Simulation summary

formula, space group, case, theory, remark, result
hexagonal GaPdLa, "P-62m, No. 189", "In at the Pd position (next to 3 Ga and 6 La), dopant: In, 11.1%", DFT-PBEsol, -, density of states within about 0.4 eV of the Fermi level 0.613 states/eV per atom
CdHg3Te4, P-4m2, "Ga substituting for Hg (site 2 of 2), 1 in 12", DFT-PBEsol, -, substitution energy 0.19 eV
rhombohedral ZrHf6CN6, "R3m, No. 160", "neutral vacant N site (site 6 of 6), 42 atoms per supercell, pure elements as reference", DFT (r2SCAN), doubtful, formation energy 3.48 eV
tetragonal Pt9Zr2Y, "P4/mmm, No. 123", "W at the Zr position, sublattice concentration 1/4", DFT-PBEsol, -, density of states within about 0.4 eV of the Fermi level 0.320 states/eV per atom
(001)-oriented tetragonal Co4MgGe6 surface, "I-42m, No. 121", film 4.3 angstroms in thickness, DFT (r2SCAN), -, density of states within about 0.2 eV of the Fermi level 0.859 states/eV per atom
rhombohedral TiZr3Hf3N8, "R-3m, No. 166", "neutral Ti on the Hf site, simulation box of 30 atoms", DFT (r2SCAN), -, mean outward shift of the defect site's first shell of neighbours -0.023 Å; largest shift of a host atom 0.042 Å
monoclinic AlNaP2Se6, "C2, No. 5", "free-standing 2D crystal, 3-layer-thick film", HSE12, "doubtful: differences from other cells or methods may come from unequal k-meshes, smearings or other settings", calculated smallest direct gap 3.441 eV
(110)-oriented cubic SnZnRh surface, "F-43m, No. 216", film 6.4 angstroms in thickness, HISS, doubtful, density of states within about 0.2 eV of the Fermi level 0.621 states/eV per atom
WMo6, I4/mmm, "(001) surface, 11.0 Å film", HISS, -, density of states within about 0.2 eV of the Fermi level 0.670 states/eV per atom
monoclinic WTl2Cl4Br2, "C2/m, No. 12", "neutral Cl on the Br site, 36 atoms per supercell, pure elements as reference", DFT (LDA), doubtful: it includes the strain energy of another functional's geometry, formation energy -0.21 eV
(010)-oriented orthorhombic AlGa2Mn3 surface, "Cmmm, No. 65", film 11.4 angstroms in thickness, DFT (LDA), doubtful: it includes the strain energy of another functional's geometry, surface energy 2.18 J/m²
Nb2CoSi2, C2/m, -, DFT-PBEsol, -, elastic Debye temperature 553.4 K
antifluorite magnesium silicide, -, "Se at the Si position, sublattice concentration 1/16", hybrid DFT (HSE06), doubtful: it includes the strain energy of another functional's geometry, substitution energy -0.76 eV
Ti2ZrHfS8, -, "Sn at the Ti position in a sheet, sublattice concentration 1/6", DFT (r2SCAN), -, substitution energy 3.43 eV
monoclinic Pt6SiGe, "Cm, No. 8", -, DFT-PBEsol, -, density of states within about 0.4 eV of the Fermi level 0.350 states/eV per atom; energy of mixing from Pt3Si and Pt3Ge in the C2/m structure 4.402 meV/atom
orthorhombic GaPd8Ge2, "Immm, No. 71", -, DFT (r2SCAN), -, density of states within about 0.4 eV of the Fermi level 0.330 states/eV per atom
InAuTe2, -, free-standing 2D crystal, HSE12, -, calculated widest gap near the Fermi level 2.786 eV; calculated gap between filled and empty levels 2.786 eV
tetragonal PdV, "P4/nmm, No. 129", -, DFT (LDA), doubtful: it includes the strain energy of another functional's geometry, formation energy -0.17 eV per atom
monoclinic SnIn2GeTe4, "P2/m, No. 10", "Bi at the Te position (next to 2 Ge, 3 In and 1 Sn), dopant: Bi, 12.5%", mBEEF, -, density of states within about 0.4 eV of the Fermi level 0.414 states/eV per atom
AlAu2, -, "(110)-oriented film, ca. 8 Å thick, outermost aluminum exchanged for indium", HSEsol, -, work function 4.26 eV
trigonal Fe2ZrBa3O9, "P-3m1, No. 164", -, DFT-PBEsol, -, formation energy -2.46 eV per atom
tetragonal Au6NiMg, "P4/mmm, No. 123", "Ca at the Mg position, sublattice concentration 1/4", r²SCAN+SOC, -, density of states within about 0.4 eV of the Fermi level 0.488 states/eV per atom
(001)-oriented orthorhombic HfNiAs2 surface, "Pnma, No. 62", film 6.5 angstroms in thickness, optB88-vdW, doubtful: it includes the strain energy of another functional's geometry, surface energy 1.34 J/m²
monoclinic ZnBa2Si2O7, "C2/c, No. 15", "Cl at the O position (site 4 of 4), sublattice concentration 1/14", r²SCAN-L, -, net spin moment of the cell 1 μB; largest spin moment on one atom 0.220 μB